First-principles data

formula & symmetry & functional & result \\
\hline
BiGa₄Zn & C2/m & r2SCAN meta-GGA & E_F-referenced center of mass of the occupied Bi 6s partial DOS -10.55 eV; electron occupation of the 6p subshell per bismuth atom 3.0; E_F-referenced center of mass of the occupied Bi 6p partial DOS -2.72 eV \\
Ba3WO6 & P-1 & HSE06 hybrid DFT & calculated smallest valence-to-conduction band separation at the same k-point 4.35 eV; calculated energy gap including spin-orbit interaction 4.27 eV; calculated E_g^dir (with SOC) 4.32 eV \\
GaPt₂ & Pmma & r2SCAN meta-GGA & unscreened free-carrier plasma energy ħω_p 1.90 eV; smallest eigenvalue of the unscreened plasma frequency tensor 1.62 eV; ħω of the lowest plasmon 21.43 eV; −Re(ε)/Im(ε) at a wavelength of 633 nm 0.11; total solar absorptance of an opaque surface 39 %; luminous transmittance of a 10 nm thick film 15 % \\
Sb₂Sc & Pnma & r2SCAN meta-GGA & mean Bader basin volume V_Bader of Sc 12.3 Å³; mean Bader basin volume V_Bader of Sb 30.9 Å³ \\
lutetium tritelluride & Cmcm & r²SCAN+rVV10 & Lu 5d projected DOS at the Fermi level (states/eV per Lu atom) 0.037; Lu 4f projected DOS at the Fermi level (states/eV per Lu atom) 0.001; Te 5s projected DOS at the Fermi level (states/eV per Te atom) 0.017; Te 5p projected DOS at the Fermi level (states/eV per Te atom) 0.23 \\
AsCeO₅Rb & C2/c & r2SCAN meta-GGA & distance between the nearest arsenic and oxygen atoms 1.70 Å; distance between the nearest cerium and oxygen atoms 2.09 Å; distance between the nearest rubidium and oxygen atoms 2.75 Å \\
Ba₂GaNi₂ & C2/c & r2SCAN meta-GGA & ω_p 2.43 eV; Fermi velocity v_F (rms) 3.55 ×10⁵ m/s; ρ_0λ product 32.3 ×10⁻¹⁶ Ω m²; minimum unscreened plasma frequency 1.64 eV; ħω_p (max) 3.23 eV; resistivity–mean free path product along the best axis 20.2 ×10⁻¹⁶ Ω m² \\
Ru₁₂Sc₂Si₇ & P6̄ & r2SCAN meta-GGA & ω_p 1.99 eV; Fermi velocity v_F (rms) 1.51 ×10⁵ m/s; ρ_0λ product 20.6 ×10⁻¹⁶ Ω m²; minimum unscreened plasma frequency 1.22 eV; ħω_p (max) 2.99 eV; resistivity–mean free path product along the best axis 9.89 ×10⁻¹⁶ Ω m² \\